Computed values

1. AcSI (Pnma): r2SCAN energy of formation -2.24 eV per atom
2. FeSbS (Fdd2), no spin: PBE energy of formation -0.34 eV per atom
3. TbAuCd (P-62m): PBE energy of formation -0.68 eV per atom
4. tetragonal LaBiOS₂: optB86b-vdW energy of formation -1.88 eV per atom
5. ilmenite CdTiO3 (R-3): vdW-DF-cx energy of formation -2.40 eV per atom [experimental value: formation enthalpy = -1186.6 kJ/mol (hexagonal, 298 K)]
6. Fe₃OCl₆ (P1̄): r2SCAN+U+rVV10 energy of formation -1.16 eV per atom
7. CsSnBrCl₂ perovskite (P4/mmm): HSEsol energy of formation -1.44 eV per atom
8. LiNi₃H₄ (I4/mmm): r2SCAN energy of formation -0.14 eV per atom
9. barium sulphate (BaSO₄) (Imma): HSE06 energy of formation -2.30 eV per atom [experimental value: BaSO4 (Pnma): formation enthalpy = -1465 kJ/mol (298.15 K)]
10. chalcopyrite silver aluminum diselenide (I4̄2d): PBE energy of formation -0.62 eV per atom
11. Ti6Sb2H (P-4m2): r2SCAN energy of formation -0.47 eV per atom
12. ScVCo₂Sb₂ (I4̄2d): PBE energy of formation -0.52 eV per atom
13. KErSe₂ (R3̄m): PBE energy of formation -1.76 eV per atom
14. LaWBO₆ (P2₁): PBE energy of formation -2.69 eV per atom
15. Ag(AsF6)F (P21/m): r2SCAN energy of formation -1.97 eV per atom
16. CoBC₄N₄ (C2/c): PBEsol energy of formation 0.15 eV per atom